{"formula": "CdPbSe2", "sg": "P4/mmm, No. 123", "xc": "DFT-PBEsol", "density of states N(E) averaged over approximately E_F ± 0.2 eV [states/eV per atom]": 0.171, "⟨v_F⟩ [10⁵ m/s]": 6.469, "Voigt–Reuss–Hill shear modulus [GPa]": 27.08, "Young's modulus E in the Hill approximation [GPa]": 70.56, "second-order elastic constant C11 [GPa]": 94.95, "second-order elastic constant C12 [GPa]": 58.81}
{"formula": "Ti2CrH2", "sg": "I4/mmm", "xc": "DFT-PBEsol", "average volume per atom [Å³ per atom]": 10}
{"formula": "MgPbF6", "sg": "R-3", "xc": "DFT-HSE06", "E_f [eV per atom]": -2.6}
{"formula": "Ti2PtPd", "sg": "Cmmm, No. 65", "xc": "DFT-PBEsol", "remark": "without LO-TO splitting", "top zone-centre optical mode [cm^-1]": 285}
{"formula": "VMnIrPt", "sg": "Pmmm, No. 47", "xc": "DFT-r2SCAN", "remark": "doubtful", "magnetization M [Bohr magnetons per atom]": 0.5}
{"formula": "NdTeSe2O", "sg": "P4/nmm, No. 129", "xc": "DFT-r2SCAN", "density of states N(E) averaged over approximately E_F ± 0.2 eV [states/eV per atom]": 1.019, "spin polarization near the Fermi level [%]": 85.22, "largest single-site spin moment (m_max) [μ_B]": 2.969}
{"formula": "RaPbSeO6", "sg": "P312, No. 149", "xc": "PET-MAD-S 1.6 (machine-learned potential)", "average volume per atom [Å³ per atom]": 16}
{"formula": "AlP", "sg": "P4_2/mnm, No. 136", "case": "+3% uniaxial strain along [001]", "xc": "PET-OMAD-S (machine-learned potential)", "E_strained − E_unstrained [meV per atom]": 6.527, "stress along the uniaxial loading direction (positive for tension) [GPa]": 3.299}
{"formula": "GeSc2Te4", "sg": "R-3m, No. 166", "case": "+1.5% biaxial strain in the (0001) plane", "xc": "rVV10", "E_strained − E_unstrained [meV per atom]": 3.234, "average in-plane stress (σ_xx + σ_yy)/2 (tensile > 0) [GPa]": 1.129}
{"formula": "Y2Rh2PbSi", "sg": "Imma, No. 74", "xc": "PET-OMat-S (machine-learned potential)", "average volume per atom [Å³ per atom]": 21}
{"formula": "CsBiN", "sg": "C2/m", "case": "-1% biaxial strain in the (010) plane", "xc": "DFT-HSE06", "remark": "doubtful: it relaxed to a cell whose proportions differ from the given one's by over 8%", "density of states N(E) averaged over approximately E_F ± 0.2 eV [states/eV per atom]": 0.460, "E_strained − E_unstrained [meV per atom]": 0.307, "average in-plane stress (σ_xx + σ_yy)/2 (tensile > 0) [GPa]": -0.117}
{"formula": "GaAuO3", "sg": "Cmmm", "xc": "MACE-MPA-0 (machine-learned potential)", "average volume per atom [Å³ per atom]": 12}